1. cubic gallium(III) arsenide, vanadium-for-Ga substitution: DFT (r2SCAN) minimum V–As interatomic distance in charge state 0 2.46 Å, V off-site displacement, q = 0 0.08 Å, minimum V–As interatomic distance in charge state -1 2.47 Å, V off-site displacement, q = -1 0.08 Å